Ta₂O₅ (tantalum oxide) (#65), (010) slab, 19.5 Å slab; PBE (remark: doubtful: it includes the strain energy of another functional's geometry); E_surf 0.55 J m-2